First-principles data

We ran r2SCAN+U on Ga2 Mn1 Mo1 O8 [Cmmm] (remark: has imaginary modes; without LO-TO splitting) and found that its highest Γ-point phonon frequency is 843 cm-1.

When Ag2SO3 [P21/c] is calculated with r2SCAN (remark: without LO-TO splitting), the highest Γ-point phonon frequency is 1007 cm-1.

We ran r2SCAN+U on Ca1 Fe1 O5 Ta1 [C2/c] (remark: without LO-TO splitting) and found that its highest Γ-point phonon frequency is 900 cm-1.

When Hf1 In1 O6 Ta1 [P-31c] is calculated with r2SCAN (remark: without LO-TO splitting), the highest Γ-point phonon frequency is 746 cm-1.

We ran r2SCAN on benitoite-type BaTiGe3O9 (remark: without LO-TO splitting) and found that its highest Γ-point phonon frequency is 934 cm-1.

We ran r2SCAN on B12 Ca1 H12 [C2/c] (remark: without LO-TO splitting) and found that its highest Γ-point phonon frequency is 2648 cm-1.

When Pd3 S8 Ta2 [Pbam] is calculated with r2SCAN (remark: without LO-TO splitting), the highest Γ-point phonon frequency is 396 cm-1.

When Cr1 P1 S3 Te1 [C2/m] is calculated with r2SCAN+rVV10 (remark: without LO-TO splitting), the highest Γ-point phonon frequency is 584 cm-1.